Computed values

Within PBEsol+DMFT, Co-site Sb ($\mathrm{Sb_{Co}}$) in L10 PtCo (1 out of 16) is found to have a largest lasting moment of a d shell in the paramagnet of 1.569 μB and a largest instantaneous moment of a d shell of 1.896 μB.
A (001) film of Fe$_2$NiSe$_4$ (≈10 Å thick, Se → S substitution at the outermost Se sites) was studied in PBEsol+DMFT, where its largest lasting moment of a d shell in the paramagnet equals 1.753 μB, its largest instantaneous moment of a d shell equals 2.337 μB and its mass enhancement of the quasiparticles equals 2.522.
Within PBEsol+DMFT, TaNbZn6 in Pmm2 is found to have a largest lasting moment of a d shell in the paramagnet of 0.178 μB, a largest instantaneous moment of a d shell of 1.757 μB and a mass enhancement of the quasiparticles of 1.056.
Within PBEsol+DMFT, Ti-site vanadium in FeTiSi in #189 (1 out of 9) is found to have a largest lasting moment of a d shell in the paramagnet of 0.805 μB and a largest instantaneous moment of a d shell of 1.924 μB.
VMoW$_2$Se$_8$ in #25 was studied in PBEsol+DMFT, where its largest lasting moment of a d shell in the paramagnet equals 0.381 μB and its largest instantaneous moment of a d shell equals 1.844 μB.
Nb$_2$CuO$_6$(1 0 0) surface in #2 (3.6 Å slab) was studied in PBEsol+DMFT (remark: not the ground state), where its largest lasting moment of a d shell in the paramagnet equals 0.840 μB and its largest instantaneous moment of a d shell equals 0.938 μB.
Ni$_2$Se$_3$(0001) surface in #167 (7.8 Å slab) was studied in PBEsol+DMFT, where its largest lasting moment of a d shell in the paramagnet equals 0.153 μB, its largest instantaneous moment of a d shell equals 1.076 μB and its mass enhancement of the quasiparticles equals 1.251.
AlCr in #74 was studied in PBEsol+DMFT, where its largest lasting moment of a d shell in the paramagnet equals 0.355 μB, its largest instantaneous moment of a d shell equals 1.979 μB and its mass enhancement of the quasiparticles equals 1.380.
RuTi$_5$(10-10) surface in #194 (9.4 Å slab) was studied in PBEsol+DMFT, where its largest lasting moment of a d shell in the paramagnet equals 0.281 μB, its largest instantaneous moment of a d shell equals 1.696 μB and its mass enhancement of the quasiparticles equals 1.209.
CuMg$_2$As$_2$O$_8$(0 0 1) surface in #2 (12.4 Å slab) was studied in PBEsol+DMFT, where its largest lasting moment of a d shell in the paramagnet equals 0.863 μB and its largest instantaneous moment of a d shell equals 0.940 μB.
The (100) surface of CaCo2B2N in I4/mmm (5.1 Å film) was studied in PBEsol+DMFT, where its largest lasting moment of a d shell in the paramagnet equals 0.503 μB, its largest instantaneous moment of a d shell equals 1.471 μB and its mass enhancement of the quasiparticles equals 1.828.
Within PBEsol+DMFT, TlCo$_2$Se$_2$(1 0 1) surface in #139 (3.6 Å slab) is found to have a largest lasting moment of a d shell in the paramagnet of 0.719 μB, a largest instantaneous moment of a d shell of 1.598 μB and a mass enhancement of the quasiparticles of 2.008.
Within PBEsol+DMFT, Mo-site Ta ($\mathrm{Ta_{Mo}}$) in MoSnO$_4$ in #109 (1 out of 4) (remark: not the ground state) is found to have a largest lasting moment of a d shell in the paramagnet of 2.685 μB and a largest instantaneous moment of a d shell of 2.885 μB.
Within PBEsol+DMFT, Al$_3$Pd$_2$Sc$_3$Si in #157 is found to have a largest lasting moment of a d shell in the paramagnet of 0.008 μB and a largest instantaneous moment of a d shell of 0.746 μB.
NbTa$_2$AsP$_2$(0 1 0) surface in #38 (5.0 Å slab) was studied in PBEsol+DMFT, where its largest lasting moment of a d shell in the paramagnet equals 0.102 μB, its largest instantaneous moment of a d shell equals 1.686 μB and its mass enhancement of the quasiparticles equals 1.020.
Within PBEsol+DMFT, Ni$_5$PdFe$_6$ in #65 is found to have a largest lasting moment of a d shell in the paramagnet of 2.275 μB and a largest instantaneous moment of a d shell of 2.602 μB.
Within PBEsol+DMFT, PdTa in #129 is found to have a largest lasting moment of a d shell in the paramagnet of 0.018 μB, a largest instantaneous moment of a d shell of 0.820 μB and a mass enhancement of the quasiparticles of 1.008.
In-site Cd ($\mathrm{Cd_{In}}$) (12-fold site) in In$_5$MnLa in #123 (1 out of 20) was studied in PBEsol+DMFT, where its largest lasting moment of a d shell in the paramagnet equals 3.002 μB and its largest instantaneous moment of a d shell equals 3.257 μB.
Si-site Mg ($\mathrm{Mg_{Si}}$) in Co$_3$Si in #194 (1 out of 6) was studied in PBEsol+DMFT, where its largest lasting moment of a d shell in the paramagnet equals 0.439 μB and its largest instantaneous moment of a d shell equals 1.476 μB.
CuAuO2 in I4122 was studied in PBEsol+DMFT, where its largest lasting moment of a d shell in the paramagnet equals 0.000 μB and its largest instantaneous moment of a d shell equals 0.228 μB.
Within PBEsol+DMFT, the (110) surface of TaWCr2 in Fm-3m (6.4 Å film) is found to have a largest lasting moment of a d shell in the paramagnet of 0.795 μB, a largest instantaneous moment of a d shell of 2.183 μB and a mass enhancement of the quasiparticles of 1.458.
Within PBEsol+DMFT, a neutral Sn monovacancy ($\mathrm{V_{Sn}}$) in Sn$_2$Ni$_2$BaO$_7$ in #139 (24 atoms/cell) (remark: not the ground state) is found to have a largest lasting moment of a d shell in the paramagnet of 0.840 μB and a largest instantaneous moment of a d shell of 1.398 μB.
Ni$_3$Ir$_2$ in #166 was studied in PBEsol+DMFT, where its largest lasting moment of a d shell in the paramagnet equals 0.244 μB, its largest instantaneous moment of a d shell equals 1.048 μB and its mass enhancement of the quasiparticles equals 1.612.
Within PBEsol+DMFT, a neutral Co antisite on the P site ($\mathrm{Co_{P}}$) (9-fold site) in Co$_7$P$_4$ in #187 (33 atoms/cell) is found to have a largest lasting moment of a d shell in the paramagnet of 1.474 μB and a largest instantaneous moment of a d shell of 1.869 μB.
Within PBEsol+DMFT, Ni$_2$CoRu in #187 is found to have a largest lasting moment of a d shell in the paramagnet of 1.038 μB, a largest instantaneous moment of a d shell of 1.709 μB and a mass enhancement of the quasiparticles of 2.263.
Within PBEsol+DMFT, B substituting for N in Co3N in P6322 (1 in 6) is found to have a largest lasting moment of a d shell in the paramagnet of 0.646 μB and a largest instantaneous moment of a d shell of 1.579 μB.
Ti-site Hf ($\mathrm{Hf_{Ti}}$) in PtCoMnTi in #216 (1 out of 8) was studied in PBEsol+DMFT, where its largest lasting moment of a d shell in the paramagnet equals 3.712 μB and its largest instantaneous moment of a d shell equals 3.837 μB.
Within PBEsol+DMFT, Al$_2$Ag$_2$Co in #107 is found to have a largest lasting moment of a d shell in the paramagnet of 0.432 μB and a largest instantaneous moment of a d shell of 1.408 μB.
Mn-site Fe ($\mathrm{Fe_{Mn}}$) in IrMn$_2$N in #187 (1 out of 18) was studied in PBEsol+DMFT, where its largest lasting moment of a d shell in the paramagnet equals 0.716 μB and its largest instantaneous moment of a d shell equals 2.162 μB.
Within PBEsol+DMFT, Ni-site Al ($\mathrm{Al_{Ni}}$) in NiZrSi in #129 (1 out of 8) is found to have a largest lasting moment of a d shell in the paramagnet of 0.095 μB and a largest instantaneous moment of a d shell of 0.999 μB.
Ti-site In ($\mathrm{In_{Ti}}$) in L12 Al$_3$Ti (1 out of 8) was studied in PBEsol+DMFT, where its largest lasting moment of a d shell in the paramagnet equals 0.200 μB and its largest instantaneous moment of a d shell equals 1.671 μB.
Within PBEsol+DMFT, S-site As ($\mathrm{As_{S}}$) (site 1 of 3) in GaMnLa$_3$S$_7$ in #173 (1 out of 14) (remark: not the ground state) is found to have a largest lasting moment of a d shell in the paramagnet of 4.608 μB and a largest instantaneous moment of a d shell of 4.652 μB.